DFT results

1. N2OSi2 (space group #36), (010) surface plane, 5.5 Å slab: HSE06 E_vac − E_VBM 7.26 eV